F-43m LiZnP(110) on F-43m TbNiSb(110) by r2SCAN+rVV10 => separation work 1.16 J/m^2, minimum distance across the interface d_min 2.29 angstrom, interface dipole Δ 0.0772 eV
LaOF(101) [P4/nmm]/InP(111)A [F-43m], coincidence cell 3 by r2SCAN+rVV10 => separation work 1.11 J/m^2, minimum distance across the interface d_min 2.20 angstrom, interface dipole Δ -1.03 eV
RbCl(100) [Fm-3m]/Ag2GeO3(001) [P212121] by r2SCAN+rVV10 => separation work 0.631 J/m^2, minimum distance across the interface d_min 2.48 angstrom, interface dipole Δ -2.35 eV
AlTi4N3(0001) [P63/mmc]/Mg(0001) [P63/mmc] by r2SCAN+rVV10 => separation work 2.68 J/m^2, minimum distance across the interface d_min 2.78 angstrom, contact potential 1.01 eV
LiTa3O8(110) [C2/c]/ZrO2(100) [Pca21], coincidence cell 2 by r2SCAN+rVV10 => separation work 1.54 J/m^2, minimum distance across the interface d_min 1.91 angstrom, interface dipole Δ 1.05 eV
Fm-3m TbAs(100) on R3m InGaZnO4(11-20) by r2SCAN+rVV10 (remark: this method failed a lab check: work of separation) => separation work 1.04 J/m^2
Al(110) [Fm-3m]/Mo2C(101) [Pbcn] by r2SCAN+rVV10 => separation work 4.01 J/m^2, minimum distance across the interface d_min 2.05 angstrom, contact potential -0.0676 eV
AlGaN2(100) [Pmc21] [wurtzite (11-20)]/ZnPtF6(01-12) [R-3] by r2SCAN+rVV10 => separation work 2.11 J/m^2, minimum distance across the interface d_min 1.69 angstrom, interface dipole Δ -2.54 eV
NbSb2(10-1) [C2/m]/NbRh3(111) [Pm-3m] by r2SCAN+rVV10 => separation work 2.60 J/m^2, minimum distance across the interface d_min 2.55 angstrom, contact potential -0.223 eV
InGaP2(100) [P-4m2] [zincblende (110)]/CaCrO4(101) [I41/amd] by r2SCAN+rVV10 => separation work 0.609 J/m^2, minimum distance across the interface d_min 2.30 angstrom, interface dipole Δ 1.53 eV
TiSi2(001) [Fddd]/Ru(0001) [P63/mmc], coincidence cell 2 by r2SCAN+rVV10 => separation work 5.35 J/m^2, minimum distance across the interface d_min 2.47 angstrom, contact potential -1.36 eV
Ta2Se3(10-1) [P21/m]/HfO2(100) [Pca21] by r2SCAN+rVV10 (remark: this method failed a lab check: work of separation) => separation work 0.414 J/m^2
CaTiO3(010) [Pnma]/CdP2(110) [Pna21], coincidence cell 3 by r2SCAN+rVV10 => separation work 0.725 J/m^2, minimum distance across the interface d_min 2.33 angstrom, interface dipole Δ -0.0463 eV
Na(110) [Im-3m]/Li2CN2(101) [I4/mmm] by r2SCAN+rVV10 (remark: this method failed a lab check: work of separation) => separation work 0.215 J/m^2
ThSe(100) [Fm-3m]/YSb(100) [Fm-3m], coincidence cell 2 by r2SCAN+rVV10 => separation work 1.72 J/m^2, minimum distance across the interface d_min 2.93 angstrom, contact potential -1.46 eV
Al(110) [Fm-3m]/Sr3As4(010) [Fdd2] by r2SCAN+rVV10 (remark: this method failed a lab check: work of separation) => separation work 0.810 J/m^2
Ba2SnO4(001) [I4/mmm]/ZnTe(110) [F-43m] by r2SCAN+rVV10 => separation work 0.494 J/m^2, minimum distance across the interface d_min 1.86 angstrom, interface dipole Δ -2.92 eV
ZnS(110) [F-43m]/ScNiSb(110) [F-43m] by r2SCAN+rVV10 => separation work 1.12 J/m^2, minimum distance across the interface d_min 2.30 angstrom, interface dipole Δ 0.556 eV
AlAs(110) [F-43m]/HgCdTe2(100) [P-4m2] [zincblende (110)] by r2SCAN+rVV10 => separation work 0.543 J/m^2, minimum distance across the interface d_min 2.47 angstrom, interface dipole Δ 0.201 eV
LaFeO3(100) [Pnma]/CdZnTe2(100) [P-4m2] [zincblende (110)] by r2SCAN+rVV10 => separation work 0.649 J/m^2, minimum distance across the interface d_min 1.96 angstrom, interface dipole Δ -0.629 eV
TaAs(001) [I41md]/MgCu2(111) [Fd-3m], coincidence cell 4 by r2SCAN+rVV10 => separation work 1.62 J/m^2, minimum distance across the interface d_min 2.45 angstrom, contact potential -0.0953 eV
MgGeAs2(110) [I-42d]/Tl2PtCl6(100) [Fm-3m] by r2SCAN+rVV10 => separation work 0.239 J/m^2, minimum distance across the interface d_min 2.44 angstrom, interface dipole Δ 0.422 eV
AgBr(110) [Fm-3m]/Mg2GeO4(110) [Fd-3m] by r2SCAN+rVV10 => separation work 1.23 J/m^2, minimum distance across the interface d_min 2.10 angstrom, interface dipole Δ -0.702 eV
Fd-3m MgCu2(111) on P63/mmc Mg(0001) by r2SCAN+rVV10 => separation work 2.28 J/m^2, minimum distance across the interface d_min 2.50 angstrom, contact potential 0.704 eV